DFT results

Sr4TiN4 [P-1, triclinic]
functional: derived from HSE06, and from the study of doping limits (r2SCAN, against HSE06's band edges)
span between the two doping limits: 1.96 eV